Computed values

Si-N bond-breaking step in wet etching of SiBN (modeled by the Si(NH2)3-NHBH2 cluster) by liquid water, +3 explicit H2O, pure H2O, associative by r2SCAN-D4/SMD//B3LYP-D4 (remark: this method missed its lab check) => Gibbs free energy of the product complex relative to the separated reactants at 25 °C -76.9 kJ/mol
splitting of the silicon model compound Si(SiH3)F2-SiH3 at the Si-Si bond by the OH⁻ anion in water, with 3 extra explicit water molecules and 1 M etchant, via an associative route by LC-ωPBE-D3(BJ)/SMD//B3LYP-D4 (remark: this method missed its lab check) => Gibbs free energy of the product complex relative to the separated reactants at 25 °C -157.8 kJ/mol
aqueous cleavage of the Si-O bond of SiF2-O in the ring SiF2O(SiH2O)3 (a cluster model of SiO2) by water, +3 explicit H2O, pure H2O, associative by r2SCAN-D4/SMD//B3LYP-D4 (remark: this method missed its lab check) => Gibbs free energy of the product complex relative to the separated reactants at 25 °C 17.1 kJ/mol
splitting of Sn(OH)3-OSn(OH)3 (SnO2 model cluster) at the Sn–O bond by H2O2 (its O–O bond remaining unbroken) under aqueous conditions, 3 additional explicit water molecules, 1 M etchant, pathway in which the metal first binds the incoming group by ωB97M-V/SMD//B3LYP-D4 (remark: this method missed its lab check; includes the metal's uptake of water; the metal may hold too few waters; forms with a further bridge, which can be much lower, were left out) => Gibbs free energy of the product complex relative to the separated reactants at 25 °C -28.9 kJ/mol
the aqueous cleavage of the Ge-O bond of Ge(OH)2F-OGe(OH)3 (a cluster model of GeO2) by HCl, 3 further explicit waters, etchant at 1 mol/L, its parts already together, associative path by ωB97M-V/C-PCM//B3LYP-D4 (remark: this method missed its lab check) => Gibbs free energy of the product complex relative to the separated reactants at 25 °C 8.9 kJ/mol
the aqueous cleavage of the Si-H bond of Si(OH)F2-H by OH⁻, 3 further explicit waters, etchant at 1 mol/L, associative path by ωB97M-V/SMD//B3LYP-D4 (remark: this method missed its lab check) => Gibbs free energy of the product complex relative to the separated reactants at 25 °C -141.4 kJ/mol
H2PO4⁻ attack on an In(OH)2(H2O)-OIn(OH)2(H2O) cluster representing In2O3 with In–O bond rupture in aqueous medium, 3 additional explicit water molecules, 1 M etchant, pathway in which the metal first binds the incoming group by LC-ωPBE-D3(BJ)/SMD//B3LYP-D4 (remark: this method missed its lab check; includes the metal's uptake of water; the metal may hold too few waters; forms with a further bridge, which can be much lower, were left out) => Gibbs free energy of the product complex relative to the separated reactants at 25 °C -53.6 kJ/mol
the aqueous cleavage of the Si-O bond of SiF3-OSiH3 (a cluster model of SiO2) by water (helped by H3PO4), 3 further explicit waters, etchant at 1 mol/L, associative path by LC-ωPBE-D3(BJ)/SMD//B3LYP-D4 (remark: this method missed its lab check) => Gibbs free energy of the product complex relative to the separated reactants at 25 °C 28.3 kJ/mol
Si-Si cleavage reaction between F⁻(aq) and the Si(OH)3-SiH3 cluster model of silicon, with 4 extra explicit water molecules and 1 M etchant, via an associative route by ωB97M-V/SMD//B3LYP-D4 (remark: this method missed its lab check) => Gibbs free energy of the product complex relative to the separated reactants at 25 °C -94.7 kJ/mol
aqueous cleavage of the Si-F bond of Si(OSiH3)2(OH)-F (a cluster model of fluorinated SiO2) by water, +3 explicit H2O, pure H2O, associative by r2SCAN-D4/SMD//B3LYP-D4 (remark: this method missed its lab check) => Gibbs free energy of the product complex relative to the separated reactants at 25 °C 18.0 kJ/mol
splitting of the silicon model compound SiH2(OH)-SiH2SiH3 at the Si-Si bond by the HF2⁻ anion in water, with 3 extra explicit water molecules and 1 M etchant, via an associative route by ωB97M-V/SMD//B3LYP-D4 (remark: this method missed its lab check) => Gibbs free energy of the product complex relative to the separated reactants at 25 °C -106.2 kJ/mol
Ga–As oxidation by HO2⁻(aq) in GaAs modeled as the Ga(OH)2(H2O)-AsH2 cluster, stepwise oxidative pathway, 1 M etchant, 3 added explicit waters by r2SCAN-D4/SMD//B3LYP-D4 (remark: this method missed its lab check; includes the metal's uptake of water; the metal may hold too few waters) => Gibbs free energy of the product complex relative to the separated reactants at 25 °C -355.8 kJ/mol
aqueous cleavage of the Al-O bond of Al(OH)2(H2O)-OSi(OH)3 (a cluster model of a silicate of Al) by acetic acid, 3 additional explicit water molecules, 1 M etchant, pathway in which the metal first binds the incoming group by ωB97M-V/C-PCM//B3LYP-D4 (remark: this method missed its lab check; includes the metal's uptake of water; the metal may hold too few waters; forms with a further bridge, which can be much lower, were left out) => Gibbs free energy of the product complex relative to the separated reactants at 25 °C 6.4 kJ/mol
the aqueous cleavage of the Si-Ge bond of Si(OSiH3)3-GeH3 (a cluster model of SiGe under its native oxide) by OH⁻, 3 further explicit waters, etchant at 1 mol/L, associative path by PBE0-D3(BJ)/SMD//B3LYP-D4 (remark: this method missed its lab check) => Gibbs free energy of the product complex relative to the separated reactants at 25 °C -98.8 kJ/mol
H3PO4-assisted aqueous Si–N bond hydrolysis at Si(NH2)2-NH in the cyclic silicon nitride cluster model Si(NH2)2NH(SiH2NH), with 3 extra explicit water molecules and 1 M etchant, via an associative route by LC-ωPBE-D3(BJ)/SMD//B3LYP-D4 (remark: this method missed its lab check) => Gibbs free energy of the product complex relative to the separated reactants at 25 °C -159.9 kJ/mol
the aqueous cleavage of the Ga-O bond of GaF2(H2O)-OGa(OH)2(H2O) (a cluster model of Ga2O3) by HF2⁻, 3 further explicit waters, etchant at 1 mol/L, a path on which the metal first binds the new group by ωB97M-V/SMD//B3LYP-D4 (remark: this method missed its lab check; includes the metal's uptake of water; the metal may hold too few waters; forms with a further bridge, which can be much lower, were left out) => Gibbs free energy of the product complex relative to the separated reactants at 25 °C -34.0 kJ/mol